NaCuMnSe2 [P3m1, No. 156]
functional: r²SCAN
energy gain of the lowest magnetic state found (collinear or noncollinear) over the trial's own order: 11.0 meV per magnetic atom
energy lowering due to spin noncollinearity with the structure frozen: 11.9 meV per magnetic atom
spin-spin angle θij of the nearest noncollinear pair: 120 °
noncollinear stabilization energy relative to the most stable collinear configuration: 11.0 meV per magnetic atom
stabilisation energy of non-coplanar magnetic order with respect to the lowest-energy planar or collinear order: 0.0 meV per magnetic atom
EFM − E_min (minimum over collinear and non-collinear orders): 102 meV per magnetic atom